Simulation summary

We ran DFT (r2SCAN) on BaSc₂SnO₆ (P4/mmm) and found that its density of states within about 0.2 eV of the Fermi level is 0.602 states/eV per atom.